Calculated properties

| Crystal | Space group | Case | Functional | Remark | Result |
|---|---|---|---|---|---|
| MgPd6Sb (111) | Fm-3m, #225 | - | RPBE | on the MgPd3 side of (111), next to Pd | Ea(CH4(g) dissociative adsorption, RPBE) 1.14 eV; transition-state energy ETS for dissociative adsorption of CH4 with the RPBE functional 1.14 eV; final-state energy EFS for CH4 dissociation (adjacent fragments, RPBE) 0.75 eV |
| ZrCu2Si2 | I4/mmm, #139 | - | r²SCAN | - | average volume per atom 14.2 Å³ per atom |
| La4NiSi5O18 | Pm | - | r²SCAN | - | volumetric mass density 4.35 g/cm³; crystal binding energy relative to isolated atoms 6.43 eV per atom |
| double perovskite Sr2YOsO6 | - | - | r²SCAN | - | compression modulus 153 GPa |
| SrCaSn | Pnma, #62 | - | r²SCAN | - | computed direct gap Eg^dir 0.59 eV |
| RaSr7Ta32O88 | P312 | - | HSE06 | - | computed band-gap energy 5.07 eV |
| Ti3NbC | C2/m | - | r²SCAN | - | average volume per atom 14.9 Å³ per atom |
| Nb2W3 | I4/mmm, #139 | - | r²SCAN | - | r2SCAN-calculated fluorine adsorption energy ΔE_F -1.949 eV |
| TaGa | P4/mmm | (101) surface | RPBE | - | DFT (RPBE) adsorption energy for O* -1.29 eV; RPBE Ead(CO) -1.37 eV; DFT-RPBE adsorption energy of atomic oxygen minus that of CO 0.09 eV |
| Ti7Re(CO3)16 | P-1, #2 | - | r²SCAN | the magnetic order is undecided | net magnetization 0.04 Bohr magnetons per atom |
| ScRhZn (011) | Cmcm, #63 | - | r²SCAN | - | work function Φ 3.78 eV |
| TaV2O6 | P1, #1 | - | HSE06 | the magnetic order is undecided | net magnetization 0.33 Bohr magnetons per atom |
| Ti5Al2C3 MAX phase (0001) | - | - | PET-MAD | - | adsorption energy of intact H2O from a machine-learned potential, with geometries optimized by the same potential -0.96 eV |
| Ti5VIr6 | Immm, #71 | - | r²SCAN | - | net magnetization 0.00 Bohr magnetons per atom |
| Bi3SbTe6 | P21/m, #11 | gallium at an interstitial site | the study of a defect (r2SCAN+rVV10, against HSE06's band edges) | - | ΔEf of the defect at midgap under optimal growth conditions for its formation 0.33 eV; formation energy of the interstitial with the Fermi level at midgap, referenced to the pure element -0.30 eV |
| double perovskite Ba2DySbO6 (100) | - | - | r²SCAN | - | E_surf 1.18 J m-2 |
| FeB-type HfSi | - | - | a learned potential, quasi-harmonic to first order, on a structure that the potential relaxed and DFT didn't | - | axial thermal expansivity (1/c)(dc/dT) at 300 K from an ML potential 6.5 ppm/K |
| ZrTaN3 (100) | Pnma, #62 | - | r²SCAN | - | E_surf 1.22 J m-2 |
| Rb2CuTaSe4 | Fddd | (001) surface | the study of adsorption in HSE06+D4 (starting from r2SCAN+rVV10's structures) | - | HSE06-D4 Ead of H 1.47 eV |
| Ra3Zn2Ga | C2/c, #15 | - | r²SCAN | - | net magnetization 0.00 Bohr magnetons per atom |
| VW4Mo4 (001) | Fmmm, #69 | - | r²SCAN | - | r2SCAN-calculated oxygen adsorption energy ΔE_O -1.75 eV; r2SCAN-calculated carbon adsorption energy ΔE_C 1.34 eV; difference in adsorption energies (C minus O) at the r²SCAN level 3.089 eV |
| Mg2In | P-62m, #189 | - | r²SCAN | - | heat of formation -0.13 eV per atom |
| K3BiAs6Se12 | P-3, #147 | - | r²SCAN | - | heat of formation -0.51 eV per atom |
| weberite-type Ho3TaO7 | - | - | r²SCAN | without LO-TO splitting | highest-frequency Γ mode without LO–TO splitting 898 cm-1 |